Simulation summary

According to DD-PBE0 on HSE06 geometries, N on O's site next to P on Si's site in HfSiO4 [I41/amd] (charge +1, spin 1/2, about Cs symmetry, nucleus: P with 3 O at 1.54 Å and 1 N at 1.63 Å, part of the defect, 1.63 Å from the atom with the most spin) (remark: the isotropic part lacks core polarization) has an isotropic component of the phosphorus-31 hyperfine tensor of -89.0 MHz and a ³¹P anisotropic hyperfine coupling constant b (A∥ = a + 2b) of -2.20 MHz.